DFT results

Compound  Space group  System  Theory  Remark  Average DOS within approximately ±0.4 eV of the Fermi level [states/eV per atom]
Nb2CSe2  No. 164  N-for-C substitution, 11.1% N  HSE06+D3(BJ)  doubtful: the cells may differ in a second way, such as a distortion that only some of them made, so their differences needn't come from the stated change  0.173